Computed values

In4AlSb3P2 (space group Cm), +0.5% biaxial strain in the (001) plane by PET-OMAD-S (machine-learned potential) => lowest optical phonon frequency at Γ (imaginary shown as negative) 38.11 cm-1